First-principles data

DFT-r2SCAN gives Y8PtAg2 [C2/m] a states at Fermi level of 0.67 per eV per atom and an unenhanced Sommerfeld coefficient of 17.4 mJ/(mol K²).
r2SCAN+rVV10 gives Au-197 Mossbauer data on K4NaAuP2 [P63/mmc, No. 194] a quadrupole splitting (Au) of -6.45 mm/s, a field gradient Vzz (Au) of -60.9 ×10²¹ V/m² and a field gradient's asymmetry (Au) of 0.00.
r2SCAN with spin–orbit coupling gives TaCoNiRh [Pmmm, No. 47] a magnetic anisotropy constant of 0.0002 MJ/m³ and a magnetic anisotropy energy of 0.0001 meV per magnetic atom.
r2SCAN with spin–orbit coupling predicts that InS [P63/mmc] has a undoped conductivity over relaxation time (a, 600 K) of 1.1e-05 ×10¹⁸ per Ω m s and a undoped conductivity over relaxation time (c, 600 K) of 2.4e-05 ×10¹⁸ per Ω m s.
r2SCAN with spin–orbit coupling predicts that Nb2VS4 [C2/m] has an orbital moments (spins along [0.24 0.05 1], V) of -0.023 μB and an orbital moments (spins along [−0.38 1 0.08], V) of -0.025 μB.
DFT-r2SCAN gives Au-197 Mossbauer data on ScAuZn [Immm, No. 71] a quadrupole splitting (Au) of 4.42 mm/s, a field gradient Vzz (Au) of 41.6 ×10²¹ V/m² and a field gradient's asymmetry (Au) of 0.07.
r2SCAN with HSE06 band edges gives Sn on Sb's site in Sr2Sb2O2Se3 [C2/m] (in the growth that favours it most) (remark: By its imaginary polar vibration the perfect crystal would distort at 0 K, and these numbers are for the undistorted form) a formation energy with Fermi level in mid gap of 0.04 eV.
DFT-r2SCAN gives MoPt3 [P4/mmm, No. 123] a field gradient Vzz (Mo) of -0.06 ×10²¹ V/m², a quadrupole coupling size (Mo) of 0.032 MHz and a highest NQR line (Mo) of 0.010 MHz.
r2SCAN with HSE06 band edges predicts that interstitial oxygen (O_i) in Ba3(AsO4)2 [R-3m, No. 166] (remark: further charges may be stable) has a zero phonon line (electron capture at charge 0) of 3.22 eV.
DFT-r2SCAN predicts that Hf2Pd6Au [C2/m, No. 12] has a field gradient Vzz (Hf) of 3.78 ×10²¹ V/m², a field gradient's asymmetry (Hf) of 0.98, a highest NQR line (Hf) of 59.1 MHz, a field gradient Vzz (Au) of -24.2 ×10²¹ V/m² and a field gradient's asymmetry (Au) of 0.19.
HSE06 with spin–orbit coupling predicts that free holes in LiBaGe2 [Pnma, No. 62] has a Seebeck coefficient at 300 K (doping 1e+20 per cm³) of 1 μV/K.
GW (G₀W₀@r2SCAN) predicts that Cu2HgSiSe3S [Cm, No. 8] has a calculated least direct gap of 0.94 eV, a calculated band gap with spin-orbit coupling of 0.93 eV and a calculated least direct gap with spin-orbit coupling of 0.93 eV.
DFT-r2SCAN gives Ba5Si2Sb [I4/mcm, No. 140] a plasma frequency of 0.23 eV, a rms Fermi velocity of 2.46 ×10⁵ m/s, a lowest plasma frequency of 0.16 eV and a highest plasma frequency of 0.26 eV.
DFT-r2SCAN gives Mg2RuIrP2 [Ibam, No. 72] a field gradient Vzz (Ir) of 5.02 ×10²¹ V/m², a field gradient's asymmetry (Ir) of 0.36, a quadrupole coupling size (Ir) of 99.1 MHz and a highest NQR line (Ir) of 50.6 MHz.
r2SCAN+rVV10 gives a neutral indium-site vacancy (V_In) in luzonite-type In3GaAs4 [P-43m, No. 215] (in the indium-rich limit) (remark: ends as As on In's site beside a vacancy of As) a change of net moment of 0.9 μB.
DFT-r2SCAN gives Sc2Cr4Ge5 [Ibam, No. 72] an energy above hull of 8 meV/atom.
DFT-r2SCAN gives CaH2P4O12 [P21/c, No. 14] (for T = 300 K) a lattice thermal conductivity of 2.5 W/(m K), an isotopically pure lattice thermal conductivity of 2.5 W/(m K), a lattice thermal conductivity in 100 nm grains of 2.1 W/(m K), a lattice thermal diffusivity of 1.4 mm²/s and a heat capacity weighted anharmonic linewidth percent of frequency of 2.3.
DFT-r2SCAN gives Bi2MnFeO6 [P1, No. 1] a Curie Weiss temperature of -360 K.
r2SCAN with spin–orbit coupling gives zeta-Mn2N an orbital moments (spins along [0 0.43 1], Mn) of 0.003 μB and an orbital moments (spins along a, Mn) of 0.004 μB.
DFT-r2SCAN gives TlRaIO6 [P312, No. 149] a rms displacement along one axis at 0 K (Tl) of 0.034 Å, a rms displacement along one axis at 0 K (Ra) of 0.035 Å, a rms displacement along one axis at 0 K (I) of 0.033 Å and a rms displacement along one axis at 0 K (O) of 0.063 Å.
DFT-r2SCAN predicts that Au-197 Mossbauer data on Hf2ZrIrAu2Ga3 [Amm2, No. 38] has a quadrupole splitting (Au) of -0.91 mm/s, a field gradient Vzz (Au) of -8.51 ×10²¹ V/m² and a field gradient's asymmetry (Au) of 0.19.
r2SCAN with spin–orbit coupling predicts that As2TeSe2 [C2/m] (remark: The undoped crystal's own electrons and holes change the coefficient by 10 μV/K or more up to 10¹⁸ per cm³ at 600 K and up to 10¹⁹ at 900 K, and the second set's often at heavier doping and lower temperature too. Those values, of which some even have their sign reversed, hang on the gap, and on giving electrons and holes the same relaxation time. r2SCAN usually makes a gap too narrow. HSE06 gives these bands a gap of 0.91 eV) has a undoped Seebeck coefficient (best conducting, 300 K) of -922 μV/K and a undoped Seebeck coefficient (third, 300 K) of 970 μV/K.
DFT-r2SCAN predicts that Cu2CdSiSe2S2 [Fmm2, No. 42] has a rms displacement along one axis at 0 K (Cu) of 0.054 Å, a rms displacement along one axis at 0 K (Cd) of 0.046 Å, a rms displacement along one axis at 0 K (Si) of 0.048 Å, a rms displacement along one axis at 0 K (Se) of 0.042 Å and a rms displacement along one axis at 0 K (S) of 0.051 Å.
r2SCAN+rVV10 gives Pb2InNpBr8 [P2/m, No. 10] a magnetic moment of 0.33 μB per atom.